Calculated properties

fluorinated bixbyite In2O3(111), with 3.4 F per nm², ligand transfer F* + SiHCl(CH3)2 → H* + SiFCl(CH3)2, which hands H to a top In atom (originally bonded to 3 O and 3 F), 1.78 nm² cell by rev-vdW-DF2//r2SCAN+rVV10 (remark: not checked against measurements; the reagent may bind far more strongly at the surface's O) -> energy of adsorption before the reaction step (negative if bound) -0.38 eV
reaction CH3CH2I* → C2H5* + I* on Ru(0001) precovered with 0.6 p-cymene per nm², 1.59 nm² cell, cymene: p-cymene by harmonic transition-state theory on RPBE//rev-vdW-DF2 -> log10 of the forward rate constant in s⁻¹ at 200 °C 7.0, log10 of the forward rate constant in s⁻¹ at 300 °C 8.0, log10 of the forward rate constant in s⁻¹ at 400 °C 8.7, lg(k_rev/s⁻¹) at 300 °C, site-normalised, unit coverages -2.9
corundum (Al2O3), As at the Al position (As_Al), net spin 0 μB at charge 0 and 1 μB at charge -1 by HISS -> generalized coordinate change ΔQ, charge states 0/-1 5.13 amu^½ Å, maximum ionic displacement between the 0 and -1 charge states 0.55 Å
GaAs (F-43m) with B replacing 1.56% of the Ga atoms (3.4×10²⁰ cm⁻³), periodic array of neutral dopants, at the undoped r2SCAN lattice by DFT-r2SCAN -> average relative lattice constant change expected on relaxing the supercell -0.242 %, doping-induced linear strain coefficient β (ε = βN) -7.04 Å³
ScAl7N8 [Cm], Ir on Al's site, an ordered alloy, on the 2a site with 4 N neighbours at a mean 1.91 Å by DFT-HSE06 (remark: a charge may not be stable) -> minimum stable charge q_min -4 e
Ti-terminated TiN(111) slab, bare, etch step Cl2(g) → 2 Cl (each on 3 Ti) (Cl2 breaking its Cl-Cl bond), 0.93 nm² cell by r2SCAN+rVV10 (remark: its electronic state is in doubt; r2SCAN+rVV10's magnetism here may be an artefact) -> difference in zero-point vibrational energy between the product and the separated reactants 0.05 eV
hydroxylated anatase TiO2(001), with 4.7 terminal OH per nm², surface Ti atom (bonded to 4 O, and to O of the adsorbate; 1.6 Å below the adsorbate-free surface's top heavy atom) beside intact adsorbed butanal, coverage 0.78 per nm² by r2SCAN ΔSCF on r2SCAN+rVV10 geometries (remark: the real surface's full reconstruction is left out; its calibration, in a metal, may not carry over; at best metastable, as a reacted form is lower; a bond of the surface opens; less sure for a transition metal in a compound) -> Ti 2p3/2 binding energy (referenced to the vacuum level of the adsorbate-free surface, calibrated to one measured line) 463.15 eV
surface reaction MoI4_ads → MoI3_ads + I_ads on Mo(110) with 23.2 × 10¹⁴ cm⁻² of preadsorbed B, 1.12 nm² cell by rev-vdW-DF2 (remark: this method missed its lab check on clean surfaces' barriers; the saddle is mainly another motion than the bond's breaking) -> Ea from the adsorbed reactant 0.06 eV, ETS − E(gas-phase reactant) -4.23 eV
dissociation of adsorbed SiH2Cl2 into adsorbed SiH2Cl and adsorbed Cl on Ni-terminated δ-Ni2Si(100), axes ordered b < a < c, at a CO precoverage of 5.7 nm⁻², 1.05 nm² cell by harmonic transition-state theory on optB88-vdW//rev-vdW-DF2 (remark: the same calculation in rev-vdW-DF2 missed its lab check on clean surfaces' barriers; the layer rearranges into a higher form than its reference, and a lower one may exist; an adsorbed state may be short-lived; the barrier may be too high, as the path starts above the reactants' lowest state; the saddle has no imaginary mode on a rigid slab; the barrier may be too low, as DFT didn't follow the whole path) -> log10 of the forward rate constant in s⁻¹ at 200 °C 2.7, log10 of the forward rate constant in s⁻¹ at 300 °C 4.5, log10 of the forward rate constant in s⁻¹ at 400 °C 5.7
α-cristobalite SiO2(101) with 4.9 NH2 per nm², etch step (*O)2SiF2 + HCl(g) → (*O)SiClF2 + *OH (HCl breaking the Si-O back bond; once the site has reacted with 1 HF), 1.63 nm² cell by r2SCAN+rVV10 (remark: the surface is metastable, as it has a lower form) -> ZPE correction to ETS (referenced to the separated reactants) 0.06 eV, zero-point energy difference, product minus isolated reactants 0.13 eV
monoclinic HfO2 [#14], Pd at the Hf position (Pd_Hf), charge +2, spin 1, about C1 symmetry, nucleus: O with 3 Hf at 2.03 to 2.19 Å, 2.7 Å from the atom with the most spin by DFT-HSE06 -> principal component of A(¹⁷O) with the smallest absolute value -0.31 MHz, ¹⁷O principal hyperfine coupling constant (middle by magnitude) -1.02 MHz, ¹⁷O A-tensor eigenvalue of largest magnitude -17.3 MHz, core-polarisation term of the isotropic ¹⁷O HFCC 4.92 MHz
gaseous BFI2, name: fluorodiiodoborane by G0W0@ωB97X-D3(BJ)//ωB97X-D3(BJ) -> negative of the energy of occupied level 1 relative to vacuum, counted from the highest, degenerate levels grouped 9.9 eV, negative of the energy of occupied level 2 relative to vacuum, counted from the highest, degenerate levels grouped 10.2 eV, negative of the energy of occupied level 3 relative to vacuum, counted from the highest, degenerate levels grouped 10.8 eV, negative of the energy of occupied level 4 relative to vacuum, counted from the highest, degenerate levels grouped 11.1 eV, negative of the energy of occupied level 5 relative to vacuum, counted from the highest, degenerate levels grouped 11.9 eV, negative of the energy of occupied level 6 relative to vacuum, counted from the highest, degenerate levels grouped 14.7 eV
hexagonal Hf [#194], vacancy-mediated Pt diffusion, on Hf's site, paired with a vacancy of Hf by DFT-r2SCAN (remark: this method missed its lab check on differences between solutes) -> activation energy for diffusion including vacancy formation, thermal equilibrium vacancies 3.24 eV, Ea for diffusion at constant cv 0.72 eV
Si diffusion along the Σ9 (221)[1-10] symmetric tilt grain boundary in fcc Ir by DFT-r2SCAN (remark: this method missed its lab check) -> substitutional silicon energy relative to the most stable silicon state there 0.17 eV, relative energy of the substitutional Si–vacancy pair on Ir sites, referenced to the most stable Si state there 1.28 eV, energy of interstitial or interstitialcy Si above the most favourable Si configuration there 0.00 eV
the reaction CH2OH* → HCHO* + H* on Si-terminated ZrSi2(021) (axes c < a < b) by RPBE//rev-vdW-DF2 -> Ea from the adsorbed reactant 0.81 eV
trigonal Ni2Al3 [#164], Sc at the Ni position (Sc_Ni), rich limits set by the pure elements or spontaneous vacancies, ignoring other compounds by DFT-r2SCAN (remark: not checked against measurements; may not be converged with the cell's size) -> solution energy of Sc under Ni-rich conditions, relative to bulk Sc 3.46 eV, solution energy of Sc under Al-rich conditions, relative to bulk Sc 1.86 eV
MgCl2 (10-14) surface, ligand transfer Cl* + Hacnac → acnac* + HCl (acnac = 4-iminopent-2-en-2-olate), which hands acnac to a top Mg atom (originally bonded to 5 Cl), 1.56 nm² cell by transition-state theory on HSE06-D3(BJ)//r2SCAN+rVV10 (remark: r2SCAN+rVV10 missed its lab check on barriers; the products lie above the transition state) -> log10(k/s⁻¹) from the adsorbed state at 150 °C -6.1, log10(k/s⁻¹) from the adsorbed state at 250 °C -2.4, log10(k/s⁻¹) from the adsorbed state at 350 °C 0.2
non-crystalline AlOF, ligand transfer F* + SiHCl(CH3)2 → H* + SiFCl(CH3)2, which hands H to a top Al atom (originally bonded to 4 F and 2 O), 1.39 nm² cell by r2SCAN+rVV10 (remark: one site of one small amorphous model; the starting site has a lower form) -> difference in zero-point energy between the transition state and the adsorbed state (TS minus adsorbed) -0.01 eV, ZPE(TS) − ZPE(separated reactants) 0.02 eV, zero-point energy contribution to the adsorption energy prior to reaction 0.03 eV, zero-point energy correction to the reaction energy, from separated reactants to separated products -0.01 eV
a shorted capacitor of wurtzite Ga0.67Sc0.33N (0001) between Zr-ended ZrN(111) electrodes, 8 cation planes thick, ordered alloy with zigzag chains of the rarer cation, rock-salt ZrN strained to fit the film, single domain by RPBE on r2SCAN+rVV10 geometries (remark: the same calculation in HSE06 missed its lab check; an interface reacted; carriers spilled into the film in r2SCAN+rVV10, so barriers and fields reflect a pinned band edge, not the interface) -> Schottky barrier for electrons ΦBn (P away from the contact) -0.02 eV, n-type SBH (polarization into the interface) 1.20 eV, depth of the valence-band maximum below the electrode Fermi level (P away from the interface) 3.18 eV, p-type Schottky barrier with polarisation pointing towards the interface 1.96 eV
Br-passivated 2×1 Si(100) surface with each dimer atom capped by a single Br, one impact of a neutral 25 eV Cl atom, incident along the normal, aimed at a point 0.1 Å from the highest Si atom, on a line that passes 0.77 Å from Br 2.1 Å above the top and 0.10 Å from Si at the top, slab at 0 K, depths below the host's highest atom, negative above it by r2SCAN molecular dynamics (remark: one trajectory, not a mean) -> shortest projectile–atom distance in the 31.7 fs snapshot 1.96 Å, shortest projectile–atom distance in the 40.2 fs snapshot 2.17 Å, shortest projectile–atom distance in the 66.3 fs snapshot 2.35 Å, shortest projectile–atom distance in the 96 fs snapshot 3.27 Å, shortest projectile–atom distance in the 110.3 fs snapshot 3.39 Å, shortest projectile–atom distance in the 139.1 fs snapshot 3.92 Å
otherwise clean Ge(001)-2×1, reaction SbH* → Sb* + H* (decomposition of an adsorbed fragment; the group's H moves to a surface Ge atom that is two bonds from its site) bridging the two atoms of one dimer (Ge and Ge), 2.56 nm² cell by rev-vdW-DF2//r2SCAN+rVV10 (remark: r2SCAN+rVV10 missed its lab check on barriers) -> barrier height 0.75 eV, reverse barrier height Eb,rev 0.62 eV
clean Si(001)-2×1, strained by +3.0% in its plane, reaction S (adatom) + Si (top layer) → S (top layer) + Si (adatom) (incorporation of an adatom), 2.51 nm² cell by RPBE//r2SCAN+rVV10 (remark: not checked against measurements; a bare dimer is flat rather than buckled in some state; on this stretched face a flat dimer may be lower) -> incorporation energy E_inc, negative for favourable incorporation 0.87 eV
F_i in a-In-Ga-Zn-O (In:Ga:Zn = 2:1:2), mean over sites by HSE06 (relaxed in HSE06) (remark: a learned potential made the glass; not checked against measurements; a lower hop is often missed; one hop doesn't show how mobile it is) -> smallest single-hop migration energy barrier for F at charge -1 0.77 eV
SiH3CH3 adsorbed on a silicon-terminated NiSi2(111) slab precovered with 15.6 nickel atoms per nm², 1.15 nm² cell by RPBE//rev-vdW-DF2 (remark: the same calculation in rev-vdW-DF2 missed its lab check on clean surfaces) -> binding energy to the surface (negative if bound) -0.86 eV